iron gallium oxide (Fe3GaO6) (P-1) by HSE06 -> net spin moment 0.00 μ_B/atom
FeCo3BeB (C2) by r2SCAN -> net spin moment 1.17 μ_B/atom
Si3BN5 (P-6) by r2SCAN -> net spin moment 0.00 μ_B/atom
NbSeO4 (Pmm2) by r2SCAN+rVV10 -> net spin moment 0.00 μ_B/atom
thorium iron tin carbide (ThFe2SnC) (Cmcm) by r2SCAN -> net spin moment 0.00 μ_B/atom
Al2TaO5 (P21/c) by r2SCAN -> net spin moment 0.00 μ_B/atom
tin carbide (SnC) (P-3m1) by r2SCAN+rVV10 (remark: the magnetic order is undecided) -> net spin moment 0.01 μ_B/atom
silver antimony sulfide (AgSbS2) (P4_122) by r2SCAN -> net spin moment 0.00 μ_B/atom
iron nickel silicide (FeNi3Si2) (Pmc2_1) by r2SCAN -> net spin moment 0.00 μ_B/atom
cobalt palladium oxide (Co3Pd2O7) (P3) by r2SCAN -> net spin moment 0.09 μ_B/atom
technetium iron phosphide (TcFe2P) (I-4) by r2SCAN -> net spin moment 1.10 μ_B/atom
CaLi4TeI4 (C2/m) by r2SCAN -> net spin moment 0.00 μ_B/atom
palladium tin ruthenium telluride (Pd2SnRuTe6) (Pnma) by r2SCAN+rVV10 -> net spin moment 0.00 μ_B/atom
zirconium iridium boride (ZrIrB2) (Pnma) by r2SCAN -> net spin moment 0.00 μ_B/atom
cobalt iron ruthenium sulfide (Co2FeRuS5) (P2_1) by r2SCAN+rVV10 -> net spin moment 0.00 μ_B/atom
nickel silicide (NiSi3) (Cmce) by r2SCAN -> net spin moment 0.00 μ_B/atom
cobalt scandium zirconium oxide (CoScZrO5) (Pbca) by r2SCAN+U -> net spin moment 0.00 μ_B/atom
tin niobium selenide (SnNbSe4) (P6_3/mmc) by r2SCAN+rVV10 (remark: the magnetic order is undecided) -> net spin moment 0.10 μ_B/atom
iron aluminum iridium oxide (Fe3AlIr2O9) (P6_3/mcm) by r2SCAN (remark: the magnetic order is undecided) -> net spin moment 0.33 μ_B/atom
MgGeBi2 (R-3m) by r2SCAN+rVV10 -> net spin moment 0.00 μ_B/atom
scandium hafnium nitride (ScHf2N) (P3m1) by r2SCAN (remark: the magnetic order is undecided) -> net spin moment 0.01 μ_B/atom
iron dioxide (FeO2) (P4_2/mnm) by r2SCAN+U -> net spin moment 0.00 μ_B/atom
iron gold arsenide (Fe2AuAs) (P4/mmm) by r2SCAN+rVV10 -> net spin moment 0.00 μ_B/atom
Li-Mg-Bi compound Li26MgBi9 (P6_3/mcm) by r2SCAN+rVV10 (remark: the magnetic order is undecided) -> net spin moment 0.01 μ_B/atom
lanthanum nickel boride (LaNiB) (P4/nmm) by r2SCAN (remark: the magnetic order is undecided) -> net spin moment 0.00 μ_B/atom
titanium iron phosphide (Ti2Fe3P) (P6_3/mmc) by r2SCAN -> net spin moment 0.77 μ_B/atom
W2Fe4MgBa5KRbO19 (P6_3mc) by r2SCAN -> net spin moment 0.00 μ_B/atom
scandium gallium nitride (Sc2GaN3) (Pnma) by r2SCAN -> net spin moment 0.00 μ_B/atom
niobium phosphide (Nb3P4) (Cm) by r2SCAN+rVV10 -> net spin moment 0.00 μ_B/atom
Ru-Pt-Ga compound Ru3Pt3Ga (P3m1) by r2SCAN -> net spin moment 0.00 μ_B/atom
PtGaAl (P4/nmm) by r2SCAN -> net spin moment 0.00 μ_B/atom
MoVS4F (P1) by r2SCAN+rVV10 (remark: the magnetic order is undecided) -> net spin moment 0.10 μ_B/atom